r2SCAN gives NbTi3O8 (C2/m) a magnetization M of 0.07 μB/atom.
optB88-vdW predicts that WV2ReS8 (P-6m2) has a magnetization M of 0.16 μB/atom.
PBE predicts that monoclinic Cr3Se4 (C2/m) has a magnetization M of 1.42 μB/atom.
SCAN gives Heusler MnRu2Si (Fm-3m) (remark: not the ground state) a magnetization M of 0.76 μB/atom.
LAK gives WReSe4 (P-6m2) a magnetization M of 0.17 μB/atom.
PBEsol predicts that Heusler Ni2MnSn (ε_biax = -2.25% in the (111) plane, all other strains zero) has a magnetization M of 0.97 μB/atom. Measurements on unstrained Ni2MnSn (Fm-3m) find a saturation moment per atom of 1.02 μB.
PBEsol gives an isolated sheet of NiBr2 (uniaxial strain ε_yy = +2%, y in-plane and ⊥ shortest lattice vector) a magnetization M of 0.67 μB/atom.
r2SCAN gives TiCrN2 (P-3m1) ((0001) biaxial strain, ε = +1%) a magnetization M of 0.66 μB/atom.